compound, symmetry, system, method, result
TlPbCl2Br, No. 51, -, GGA-PBEsol, longest distance from Cl to its first shell of neighbours 3.330 Å
Li5AgCl6, No. 12, under biaxial strain of -2% in the (010) plane, DFT-LDA, longest distance from Cl to its first shell of neighbours 2.641 Å; strain normal to the (010) plane 1.780 %